According to r2SCAN+rVV10, the reaction O-Hf(NEt2)3* + H2O + H2O → O-Hf(NEt2)2(OH)* + HNEt2 + H2O (co-reactant's ligand exchange; following O-H* + Hf(NEt2)4 → O-Hf(NEt2)3* + HNEt2; the grafted Hf is bonded to one O and one OH of the surface) on α-cristobalite SiO2(101) with 4.9 single silanols per nm² (1.63 nm² cell) has a lower bound on the transition state's imaginary frequency of 114 cm-1.
At the r2SCAN+rVV10 level, the reaction Si-H* + SiH3(NSi2H6) → Si-NSi2H6* + SiH4 (ligand's swap with surface hydrogen) on Si(100)-(2×1), with one H on each dimer atom (1.18 nm² cell) (remark: the saddle covers only part of the step; so low a frequency is only rough) shows a lower bound on the transition state's imaginary frequency of 46 cm-1.